Calculated properties

According to HSE, Al on Ga's site next to Li on Ga's site in wurtzite GaN (P63mc) (charge -1, spin 1/2, about C1 symmetry, nucleus: Ga with 4 N at 1.93 to 1.96 Å, 1.94 Å from the atom with the most spin, the lower in isotropic coupling's size of 2 such) has an e²qQ/h for ⁶⁹Ga of 15.4 MHz, an asymmetry parameter η of 0.35, an atomic spin population (Voronoi partitioning) of -0.006 electrons, a s-orbital spin population in the atom's PAW sphere of -0.005 electrons, a p contribution to the site's PAW-sphere spin magnetisation of -0.011 electrons and a d contribution to the site's PAW-sphere spin magnetisation of 0.008 electrons.

According to HSE, a Hf dopant on a Ga site neighboring a Be dopant on a Ga site (HfGa–BeGa) in beta-gallium oxide (C2/m, No. 12) (charge +1, spin 1/2, on the Ga site with 4 O at a mean 1.84 Å and the Ga site with 6 O at a mean 2.00 Å, about C1 symmetry, nucleus: Ga with 6 O at 1.91 to 2.11 Å, 2.11 Å from the atom with the most spin) has an e²qQ/h for ⁶⁹Ga of 23.1 MHz, an asymmetry parameter η of 0.12, an atomic spin population (Voronoi partitioning) of -0.006 electrons, a s-orbital spin population in the atom's PAW sphere of -0.003 electrons, a p contribution to the site's PAW-sphere spin magnetisation of -0.006 electrons and a d contribution to the site's PAW-sphere spin magnetisation of -0.001 electrons.